Calculations on Si₃Ge:Zn (P-4m2, [Zn] = 7.5×10²⁰ cm⁻³, 2.08% of Si sites) (ordered alloy, neutral dopant supercell, mm2 site bonded to 2 Si and 2 Ge, cell not relaxed after doping (undoped r2SCAN lattice)) with r2SCAN meta-GGA (remark: not checked against measurements; another form is close in energy, and other methods may prefer it) yield an eigenstrain along the c axis of 0.143 %, a lattice strain perpendicular to the c axis upon cell relaxation of -0.005 %, a linear lattice dilation per unit dopant density of 0.59 Å3 and a theoretical Eg(strained) − Eg(unstrained) for the dopant-induced lattice strain alone of -0.004 eV.